Calculated properties

crystal & system & method & remark & result \\
\hline
(2×1) phase of H-capped Si(001) & reaction CH3(g) + H* → CH4(g) (abstraction by a radical) at a surface Si atom, periodic cell with a 2.36 nm² cross section & RPBE//r2SCAN+rVV10 & not checked against measurements & initial-state adsorption energy ΔE_ads (negative if energetically favourable) 0.07 eV; overall reaction energy ΔE (isolated reactants → isolated products) -1.30 eV; reaction energy from isolated reactants to adsorbed products (before desorption) -1.17 eV; desorption energy of the gas-phase product -0.12 eV \\
hydroxylated (101) face of α-cristobalite (SiO2) bearing 4.9 Q³ silanols per nm² & etch step (*O)3Si(CH3) + H2O(g) → (*O)2Si(CH3)(OH) + *OH (H2O breaking the Si-O back bond), periodic slab with a lateral area of 1.63 nm² & HSE06-D3(BJ)//r2SCAN+rVV10 with a CCSD(T) cluster correction & not checked against measurements & binding energy of the reactant to the surface (negative if bound) -0.70 eV \\
(0001) surface of α-Al2O3, hydroxylated with 15.3 bridging OH per nm² & reaction O-H* + SiH2(NMe2)2 → O-SiH2(NMe2)* + HNMe2 (first ligand exchange), periodic cell with a 1.37 nm² cross section & HSE06-D3(BJ)//r2SCAN+rVV10 & not checked against measurements & initial-state adsorption energy ΔE_ads (negative if energetically favourable) -0.75 eV; overall reaction energy ΔE (isolated reactants → isolated products) -0.72 eV; overall reaction energy at the most favourable site found (isolated reactants → isolated products) -1.07 eV; reaction energy from isolated reactants to adsorbed products (before desorption) -1.40 eV; desorption energy of the gas-phase product 0.68 eV \\
Si0.5Ge0.5(100)(2×1) with two H per dimer (one on each atom) & etch step (*Si)GeF3 + HF(g) → *SiH + GeF4(g) (HF breaking the last Ge-Si back bond; once the site has reacted with 2 HF), Ge site with initial Ge-F bond lengths of 1.73, 1.75 and 1.75 Å and Ge-Si of 2.39 Å, cleavage of the 2.39 Å bond, 1.22 nm² surface cell & RPBE//r2SCAN+rVV10 & not checked against measurements; one random arrangement of the alloy & binding energy of the reactant to the surface (negative if bound) -0.14 eV \\
otherwise pristine GaAs(001)-(2×4)β2 & reaction AsH2C(CH3)3(g) + CH3* → AsHC(CH3)3* + CH4(g) (exchange with a surface group; the molecule's H atom bonds to the surface group's C atom, and the rest of the molecule stays on the surface) at a surface Ga atom at the trench's edge, neighbouring As site occupied by H, cell area 2.55 nm² & ωB97M-V//r2SCAN+rVV10 & not checked against measurements & binding energy before reaction (negative if bound) -1.11 eV; reaction energy ΔE, separated reactants → separated products -0.32 eV; reaction energy from separated reactants to adsorbed products, before desorption -0.63 eV; desorption energy of the gaseous product 0.31 eV \\
amorphous Si3N4 with 4.3 NH2 and 4.3 NH per nm² & etch step (*N)2SiF2 + HCl(g) → (*N)SiClF2 + *NH (HCl breaking the Si-N back bond; once the site has reacted with 1 HF), at the Si that starts bonded to F at 1.59, F at 1.60, N at 1.71 and N at 1.73 Å, whose 1.71 Å bond breaks, 1.16 nm² cell & RPBE//r2SCAN+rVV10 & not checked against measurements; a proton is already shared or passed in the adsorbed state; one patch of a glass that a learned potential made; one site of one small amorphous model; the surface is metastable, as it has a lower form & binding energy of the reactant to the surface (negative if bound) -0.39 eV \\
H-terminated InN(0001) apart from the reaction site & reaction NH3(g) + C2H5* → NH2* + C2H6(g) (exchange with a surface group; the molecule's H atom bonds to the surface group's C atom, and the rest of the molecule stays on the surface) at a surface In atom, H adatoms at 0.75 per surface atom, one of them on an adjacent In, 1.30 nm² cell & r2SCAN+rVV10 & not checked against measurements & binding energy before reaction (negative if bound) -1.58 eV; reaction energy ΔE, separated reactants → separated products -0.78 eV; reaction energy from separated reactants to adsorbed products, before desorption -0.65 eV \\
otherwise clean InAs(110) surface & reaction PH3(g) + CH3* → PH2* + CH4(g) (exchange with a surface group; the molecule's H atom bonds to the surface group's C atom, and the rest of the molecule stays on the surface) at a surface In atom, neighbouring As site occupied by H, cell area 1.57 nm² & r2SCAN+rVV10 & not checked against measurements & binding energy before reaction (negative if bound) -0.76 eV; reaction energy ΔE, separated reactants → separated products -0.91 eV; reaction energy from separated reactants to adsorbed products, before desorption -1.15 eV; desorption energy of the gaseous product 0.24 eV \\
Ge(100)-(2×1) with 0.5 ML OH and 0.5 ML H, one of each per dimer, every OH on the same side of the dimer row & reaction O-H* + SiH(NMe2)3 → O-SiH(NMe2)2* + HNMe2 (first ligand exchange), 1.28 nm² slab cell & ωB97M-V//r2SCAN+rVV10 with a CCSD(T) cluster correction & not checked against measurements & binding energy before reaction (negative if bound) -0.86 eV; reaction energy ΔE, separated reactants → separated products -1.00 eV; reaction energy from separated reactants to adsorbed products, before desorption -1.24 eV; desorption energy of the gaseous product 0.23 eV \\
diamond (111) (H-terminated apart from the reacting site) & reaction NH3(g) → NH2* + H* (dissociative adsorption) at two neighbouring top atoms (bare C and bare C), 0.88 nm² slab cell & rev-vdW-DF2//r2SCAN+rVV10 & not checked against measurements; a structure isn't fully relaxed; its electronic state is in doubt & binding energy before reaction (negative if bound) -0.24 eV; reaction energy relative to the separated reactants -3.35 eV \\
In2O3 (bixbyite), (111) surface, no adsorbates & ligand transfer O* + SOF2 → O-SOF* + F*, which hands F to a top In atom (originally bonded to 5 O), lateral cell area of 1.78 nm² & HSE06-D3(BJ)//r2SCAN+rVV10 & not checked against measurements; a ligand has nearly transferred in the adsorbed state & initial-state adsorption energy E_ads (negative values indicate binding) -1.13 eV \\
hydroxylated (110) face of rutile SnO2 with 4.7 terminal OH and 4.7 bridging OH per nm² & reaction O-H* + AlMe3 → O-AlMe2* + CH4 (first ligand exchange), 1.29 nm² slab cell & HSE06-D3(BJ)//r2SCAN+rVV10 & not checked against measurements; other bonds change too; sensitive to the slab's thickness & binding energy before reaction (negative if bound) -1.41 eV; reaction energy ΔE, separated reactants → separated products -2.98 eV; reaction energy from separated reactants to adsorbed products, before desorption -3.20 eV; desorption energy of the gaseous product 0.22 eV \\
YF3(010) & ligand transfer F* + TiCl4 → Cl* + TiFCl3, which hands Cl to a top Y atom (originally bonded to 8 F), 1.66 nm² cell & r2SCAN+rVV10 & not checked against measurements & initial-state adsorption energy E_ads (negative values indicate binding) -1.07 eV; overall reaction energy, separated reactants to separated products -0.10 eV; reaction energy from the separated reactants to the adsorbed products, before desorption -1.20 eV; product desorption energy 1.11 eV \\
clean c(4×4)β-reconstructed AlAs(001) surface & reaction PH3(g) → PH2* + H* (dissociative adsorption) at the two atoms of one dimer (bare As and bare As), site on the central dimer of its block, 1.28 nm² cell & r2SCAN+rVV10 & not checked against measurements & initial-state adsorption energy ΔE_ads (negative if energetically favourable) -0.26 eV \\
bare m-HfO2(-111) & reaction GaEt3 → GaEt2* + Et* (dissociative adsorption), 1.31 nm² slab cell & rev-vdW-DF2//r2SCAN+rVV10 & not checked against measurements & binding energy before reaction (negative if bound) -1.45 eV; reaction energy relative to the separated reactants -1.04 eV; reaction energy for the lowest-energy site found, from separated reactants to product -1.24 eV \\
fluorinated (111) facet of bixbyite Y2O3 carrying 3.1 F per square nanometre & ligand transfer F* + SiHCl(CH3)2 → Cl* + SiHF(CH3)2, which hands Cl to a top Y atom (originally bonded to 3 O and 3 F), lateral cell area of 1.94 nm² & HSE06-D3(BJ)//r2SCAN+rVV10 & not checked against measurements; the reagent may bind far more strongly at the surface's O & initial-state adsorption energy E_ads (negative values indicate binding) -0.77 eV \\